DFT results

DFT (LDA) predicts that the Cu_Al defect in AlTa2C MAX phase (1 in every 8 substituted) (remark: doubtful: it includes the strain energy of another functional's geometry) has a substitutional energy of 1.26 eV.
DFT (LDA) predicts that the Pb_Ca defect in rhombohedral YCaS2 in #166 (1 in every 7 substituted) (remark: doubtful: it includes the strain energy of another functional's geometry) has a substitutional energy of 4.25 eV.
MACE-MPA-0 (machine-learned potential) gives a vanadium substitutional on Ti in h-Al2Ti (1 in every 12 substituted) a substitutional energy of 0.71 eV.
MACE-MPA-0+D3(BJ) (machine-learned potential) predicts that the Ru_Nb defect in rhombohedral NbScMg2O6 in #146 (1 in every 4 substituted) has a substitutional energy of 6.64 eV.
MS-PBEl predicts that N substituting for C in gamma-MoC in P-6m2 (1 in 18) (remark: doubtful: it includes the strain energy of another functional's geometry) has a substitutional energy of -1.05 eV.
DFT-HSE06 gives Ga substituting for In in TaNbIn in I4mm (1 in 9) a substitutional energy of -0.40 eV.
DFT-r2SCAN gives Se substituting for I (2-fold site) in Cs2CaI4 in I4/mmm (1 in 20) (remark: doubtful: the cell's symmetry or starting geometry may have kept it from a lower structure) a substitutional energy of 2.53 eV.
DFT-PBEsol predicts that the Na_Cd defect in tetragonal cadmium indate (CdIn2O4) in #141 (1 in every 4 substituted) has a substitutional energy of 0.99 eV.
TM gives I substituting for Cl in CaYO2Cl in C2/m (1 in 6) (remark: doubtful: it includes the strain energy of another functional's geometry) a substitutional energy of 1.05 eV.
DFT-HSE06 gives the Sc_Ca defect (next to 12 Al, 3 Ba and 1 Ca) in trigonal ordered Ba0.25Ca0.75Al2 in #156 (1 in every 9 substituted) (remark: doubtful: it includes the strain energy of another functional's geometry) a substitutional energy of 0.10 eV.
DFT-PBEsol gives the Sc_Hf defect in hexagonal SnPdHf in #186 (1 in every 12 substituted) a substitutional energy of -0.71 eV.
rev-vdW-DF2 gives the Zr_Ti defect in hexagonal ordered TiPdIn0.5Ga0.5 in #187 (1 in every 12 substituted) (remark: doubtful: it includes the strain energy of another functional's geometry) a substitutional energy of -0.32 eV.
PET-OMAD-S (machine-learned potential) gives the Bi_Te defect (site 1 of 2) in monoclinic PtSnS3Te in #8 (1 in every 4 substituted) (remark: doubtful: it includes the strain energy of another functional's geometry) a substitutional energy of 0.17 eV.
DFT-PBEsol predicts that the Sb_Se defect in cubic ordered Mg0.75Cd0.25Se in #215 (1 in every 16 substituted) has a substitutional energy of 3.22 eV.
SevenNet-l3i5+D3(BJ) (machine-learned potential) predicts that the Cl_Se defect in triclinic SnHfS3Se in #2 (1 in every 4 substituted) has a substitutional energy of -1.01 eV.
MACE-MPA-0 (machine-learned potential) gives the As_S defect (site 1 of 5) in monoclinic Zn6HgS5Se2 in #8 (1 in every 15 substituted) a substitutional energy of 1.80 eV.
DFT-r2SCAN gives the Ti_Al defect in chalcopyrite silver aluminum sulfide (1 in every 8 substituted) a substitutional energy of 0.12 eV.
DFT-r2SCAN predicts that the Re_Nb defect in WC-type niobium nitride in #187 (1 in every 18 substituted) has a substitutional energy of 3.19 eV.
AM05 predicts that the Co_Si defect in Mn5Si3-type Y5Si3 (1 in every 12 substituted) (remark: doubtful: it includes the strain energy of another functional's geometry) has a substitutional energy of 2.36 eV.
rVV10 gives Cu substituting for Ge in GeSb2Te4 in R3m (1 in 4) a substitutional energy of 0.70 eV.
AM05 gives the Lu_Y defect in hexagonal CuY2As2 in #194 (1 in every 12 substituted) (remark: doubtful: it includes the strain energy of another functional's geometry) a substitutional energy of 0.32 eV.
MACE-MPA-0 (machine-learned potential) predicts that the Ge_Si defect (site 3 of 3) in tetragonal TiFe4Si3 in #123 (1 in every 12 substituted) has a substitutional energy of 1.20 eV.
GAM predicts that the Re_Ir defect in A15 IrMo3 (1 in every 8 substituted) (remark: doubtful: it includes the strain energy of another functional's geometry) has a substitutional energy of 0.18 eV.
DFT-PBEsol predicts that the Mo_Ti defect in ilmenite-type zinc metatitanate in #148 (1 in every 8 substituted) has a substitutional energy of 4.75 eV.
r²SCAN+SOC gives the Mo_Hf defect in rhombohedral TaHf3Sc4N8 in #166 (1 in every 6 substituted) (remark: doubtful: it includes the strain energy of another functional's geometry) a substitutional energy of 2.92 eV.
DFT-HSE06 predicts that the Zn_Nb defect in trigonal niobium monosulfide (NbS) in #156 (1 in every 18 substituted) (remark: doubtful: it includes the strain energy of another functional's geometry) has a substitutional energy of 1.71 eV.
MACE-MPA-0 (machine-learned potential) gives the Sb_Nb defect (site 2 of 2) in hexagonal SnNb3S6 in #182 (1 in every 12 substituted) a substitutional energy of 4.49 eV.
DFT-HSE06 predicts that the Ag_Mg defect in tetragonal PtMg2SrGe in #107 (1 in every 10 substituted) has a substitutional energy of 0.79 eV.
DFT-PBEsol gives the P_As defect (site 2 of 2) in tetragonal Ni4Ti3As4 in #121 (1 in every 12 substituted) a substitutional energy of -0.40 eV.
r²SCAN+rVV10 predicts that the Au_Pd defect in Cu3Au-type SnPd3 (1 in every 24 substituted) has a substitutional energy of 0.38 eV.
DFT-PBEsol predicts that the Mn_V defect in tetragonal Au2VNb2 in #139 (1 in every 5 substituted) has a substitutional energy of 0.33 eV.
DFT (LDA) gives the Si_As defect (site 1 of 2) in tetragonal ordered Ca4As2.5P0.5 in #82 (1 in every 10 substituted) (remark: doubtful: it includes the strain energy of another functional's geometry) a substitutional energy of 2.16 eV.